Calculated properties

Ba2OSn2Y2 (I4/mmm); WC; R at 589 nm 46.19 %; real part of the complex refractive index at 589 nm 2.642; 589 nm extinction coefficient 2.525; real part of the complex refractive index at 193 nm 0.868; 193 nm extinction coefficient 1.622
B1 TeY; r2SCAN (remark: without LO-TO splitting); ω_max(Γ) 169 cm⁻¹
Br3I3Rb2Zr (R-3m), under an applied pressure of 3 GPa; HSE06; calculated minimum direct band gap 2.521 eV
GeS4Si (I-4), (100) plane strained biaxially by -1%; LDA; effective mass of electrons 1.00 m_0
Ag2CuSn3Y3 (P-62m); PBEsol; density of states within about 0.2 eV of the Fermi energy 0.615 states/eV per atom
AlCu3In2Pt6 (C2/m); PET-OMat-S (machine-learned potential); softest optical mode frequency at q = 0 (negative if unstable) 52.15 cm⁻¹
B6Ga2N5P3 (P3m1); r2SCAN; calculated band gap 0.63 eV
Ca3Ge4In2 (C2/m); PET-OMAD-S (machine-learned potential); Voigt–Reuss–Hill shear modulus 25.36 GPa; VRH Young's modulus 64.79 GPa; Poisson's ratio (Hill) 0.277; longitudinal wave velocity of the polycrystalline aggregate 4.065 km s⁻¹; isotropic aggregate V_S 2.257 km s⁻¹; elastic-constant Debye temperature T_D 260.4 K